Simulation summary

HSE06-D3(BJ)//r2SCAN+rVV10 gives the etch step (*Ge)GeCl3 + *Ge-Cl → *Ge-*Ge + GeCl4(g), where the two that stay were already bonded before the step (GeCl4 leaving, with a neighbour's Cl; once the site has reacted with 2 Cl2) on (2×1)-reconstructed Ge(100) carrying one Cl on every dimer atom (1.28 nm² cell) (remark: r2SCAN+rVV10 missed its lab check on desorption; includes the strain of a crowded layer) a reaction energy including product desorption of -0.19 eV.
DFT-r2SCAN gives a pair made of a hydrogen interstitial defect and nitrogen replacing phosphorus (H_i–N_P) in cubic gallium phosphide (in its lowest form at each charge) (remark: not checked against measurements) a lowest principal value of the force dipole tensor at defect charge q = -1, Fermi level at the top of the valence band (positive when it dilates the crystal) of -11.4 eV, a P_2 (principal elastic dipole components ordered P_1 ≤ P_2 ≤ P_3, positive = expansive), q = -1, E_F = E_VBM of -9.7 eV and a most positive principal value of the elastic dipole tensor for charge state -1, Fermi level pinned at the VBM (positive for an expansive defect) of -9.4 eV.
one-shot HSE06 on r2SCAN+rVV10 orbitals and geometries gives a freestanding (111)-oriented monoclinic ZrO2 (P21/c) thin film with a thickness of 5 cation layers (at +1.5% biaxial strain, bare) (remark: not checked against measurements; the k-mesh can miss a band edge) a mean ionization potential (IP) of the top and bottom surfaces of 7.79 eV, a mean electron affinity of the two faces of 2.38 eV and a calculated band-gap energy (counting any surface states) of 5.41 eV.
rev-vdW-DF2 predicts that the band of the symmetric B-H stretch of BH2 bonded to two Si (one mode per cell) at the reacting site after the step BH3(g) + H* → BH2* + H2(g) (at a surface Si atom) on H-covered Si(001)-2×1 (2.4 nm² cell) (remark: not checked against measurements; the product may have lower forms) has an IR intensity per cell with the field normal to the surface of 13 km/mol.